compound, case, method, remark, result
Ga2O3 in the amorphous state, "Ga atom (bonded to 4 O; 3.99 Å from the defect) at an O vacancy holding two H (charge +2; as one H on metal and a hydroxyl; the missing O was bonded to 4 Ga; nearest metals Ga at 1.8 Å, Ga at 2.1 Å, Ga at 2.2 Å, Ga at 2.4 Å and Ga at 3.3 Å)", HSE06 on r2SCAN geometries, such values missed their lab check; a learned potential made the glass, quadrupole coupling C_Q of ⁷¹Ga -3.9 MHz
low-density non-crystalline InGaZnO4 (mass density 5.24 g/cm³), "Ga atom (neighbours O at 1.81, 1.83 and 1.85 Å; H at 1.64 Å; nearest metal Zn at 2.74 Å; 1.64 Å from the defect) at an O vacancy holding one H (charge -1; as H on metal; the missing O was bonded to 2 Ga and 1 Zn; nearest metals Ga at 1.8 Å, Ga at 1.9 Å, Zn at 2.4 Å, Zn at 3.1 Å and Zn at 3.3 Å)", LAK on r2SCAN geometries, "such values missed their lab check; a learned potential made the glass; metals trap two of the electrons, and in HSE06 such forms are almost never as stable as charge +1", quadrupole coupling C_Q of ⁷¹Ga -9.0 MHz; field-gradient asymmetry η 0.30
amorphous In-Ga oxide (In:Ga = 1:1), "Ga atom (bonded to 4 O; 2.60 Å from the defect) at an O vacancy (charge +2; the missing O was bonded to 2 In and 1 Ga; nearest metals In at 2.1 Å, In at 2.4 Å, Ga at 2.6 Å, Ga at 3.6 Å and In at 3.7 Å)", DFT-r2SCAN, such values missed their lab check; a learned potential made the glass; includes a lasting rearrangement of the glass, quadrupole coupling C_Q of ⁷¹Ga 21.0 MHz; field-gradient asymmetry η 0.80
amorphous InGaZnO_x (In/Ga/Zn molar ratio 1/1/2), "Ga atom (bonded to 4 O; to 5 O without the defect; 2.46 Å from the defect) at an O vacancy holding one H (charge +1; as H on metal; the missing O was bonded to 1 In, 1 Ga and 2 Zn; nearest metals Zn at 2.0 Å, Zn at 2.0 Å, In at 2.2 Å, Ga at 2.5 Å and Zn at 3.4 Å)", LAK on r2SCAN geometries, such values missed their lab check; a learned potential made the glass, quadrupole coupling C_Q of ⁷¹Ga -17.2 MHz
amorphous In-Ga oxide (In:Ga = 1:5), "Ga atom (neighbours O at 1.81, 1.82, 1.85 and 1.91 Å; nearest metal Ga at 3.17 Å; 2.41 Å from the defect) at interstitial H (charge +1; as a hydroxyl; nearest metals Ga at 2.3 Å, Ga at 2.4 Å, Ga at 2.5 Å, In at 3.1 Å and In at 3.2 Å)", DFT-r2SCAN, such values missed their lab check; a learned potential made the glass, quadrupole coupling C_Q of ⁷¹Ga 14.8 MHz; field-gradient asymmetry η 0.24
amorphous InGaZnO_x (In/Ga/Zn molar ratio 3/2/1), "Ga atom (bonded to 4 O; 3.38 Å from the defect) at interstitial H (charge +1; as a hydroxyl; nearest metals Ga at 2.4 Å, Ga at 2.7 Å, In at 2.8 Å, Ga at 3.1 Å and Ga at 3.4 Å)", LAK on r2SCAN geometries, such values missed their lab check; a learned potential made the glass, quadrupole coupling C_Q of ⁷¹Ga 14.6 MHz
amorphous In-Ga-Zn oxide (In:Ga:Zn = 1:3:2), "Ga atom (neighbours O at 1.89, 1.97, 1.97 and 2.06 Å; H at 1.64 Å; nearest metal Ga at 3.02 Å; 1.64 Å from the defect) at interstitial H (charge -1; as H on metal; nearest metals Ga at 1.6 Å, Zn at 1.8 Å, Ga at 3.0 Å, Ga at 3.3 Å and Zn at 3.4 Å)", LAK on r2SCAN geometries, "such values missed their lab check; a learned potential made the glass; usually not the lowest form at this charge; the sign means little, as η is near 1", quadrupole coupling C_Q of ⁷¹Ga -15.4 MHz; field-gradient asymmetry η 0.90
amorphous In-Ga-Zn oxide (In:Ga:Zn = 2:2:1), "Ga atom (bonded to 4 O; 3.42 Å from the defect) at interstitial H (charge +1; as a hydroxyl; nearest metals Zn at 2.4 Å, In at 2.4 Å, Zn at 2.6 Å, Ga at 2.7 Å and Zn at 2.9 Å)", DFT-r2SCAN, such values missed their lab check; a learned potential made the glass, quadrupole coupling C_Q of ⁷¹Ga 30.8 MHz; field-gradient asymmetry η 0.67
amorphous InGaZnO_x (In/Ga/Zn molar ratio 1/1/4), "Ga atom (bonded to 4 O; 3.19 Å from the defect) at an O vacancy (charge +2; the missing O was bonded to 1 Ga and 3 Zn; nearest metals Zn at 1.8 Å, Zn at 2.3 Å, Zn at 2.3 Å, Ga at 2.3 Å and Ga at 3.2 Å)", DFT-r2SCAN, such values missed their lab check; a learned potential made the glass; includes a lasting rearrangement of the glass, quadrupole coupling C_Q of ⁷¹Ga 12.1 MHz; field-gradient asymmetry η 0.42
amorphous In-Ga oxide (In:Ga = 2:1), "Ga atom (bonded to 4 O at 1.81 to 1.88 Å) (the higher in coupling of 2 such), defect-free, quenched sample 2", HSE06 on r2SCAN geometries, such values missed their lab check; a learned potential made the glass, quadrupole coupling C_Q of ⁷¹Ga 31.4 MHz
amorphous In-Ga-Zn oxide (In:Ga:Zn = 1:2:1), "Ga atom (bonded to 5 O; to 6 O without the defect; 3.79 Å from the defect) at interstitial H (charge -1; as a hydroxyl; nearest metals Ga at 2.5 Å, Ga at 2.6 Å, Ga at 2.6 Å, Ga at 2.6 Å and In at 2.6 Å)", HSE06 on r2SCAN geometries, "such values missed their lab check; a learned potential made the glass; metals trap two of the electrons, and in HSE06 such forms are almost never as stable as charge +1", quadrupole coupling C_Q of ⁷¹Ga 16.8 MHz